Computed values

We ran PBEsol ΔSCF on r²SCAN geometries on interstitial F next to interstitial O in diamond-cubic Ge (Fd-3m) (at the measured lattice, charge +1, atom: Ge with 1 O at 1.78 Å, 1 F at 1.88 Å and 2 Ge at 2.41 Å, 1.8 Å from the defect) (remark: such values missed their lab check; one k-point can split like atoms by about 0.3 eV; it made Ge-O's shifts about four times too small) and found that its core-level Ge 2p binding-energy shift (relative to the perfect crystal) is 1.12 eV.